Crystal & Space group & System & Functional & Remark & Formation energy [eV/atom] \\
\hline
rhombohedral CaSnSe₂ & No. 166 & - & DFT-PBE & - & -1.20 \\
trigonal ordered AlSe₀.₇₅S₀.₂₅ & No. 156 & - & SevenNet-0+D3(BJ) (machine-learned potential) & - & -0.73 \\
monoclinic Mg₅ZnS₅Se & No. 3 & - & DFT-PBEsol & - & -1.27 \\
cubic Rb₂RuHgF₆ & No. 225 & - & vdW-DF-cx & doubtful: it includes the strain energy of another functional's geometry & -2.11 \\
RuNi4Si10 & Immm & - & DFT-PBE & - & -0.38 \\
rhombohedral Pb₇Si₃ & No. 160 & - & DFT-r2SCAN & doubtful: it includes the strain energy of another functional's geometry & 0.39 \\
Pb2CoHgO4 & P4/mmm & - & DFT-PBEsol & - & -0.79 \\
monoclinic Nb₃ZrC₂ & No. 8 & - & DFT-PBE & doubtful: it includes the strain energy of another functional's geometry & -0.56 \\
cubic TlPbI₃ & No. 221 & - & DFT-PBE & - & -0.65 \\
trigonal As₂PCl & No. 156 & - & DFT (LDA) & - & -0.13 \\
MoReSe₄ & - & two-dimensional (2D) nanosheet & DFT-r2SCAN & doubtful: it includes the strain energy of another functional's geometry & -0.43 \\
tetragonal BaFe₂HfO₆ & No. 123 & - & r²SCAN+rVV10 & doubtful: it includes the strain energy of another functional's geometry & -2.21 \\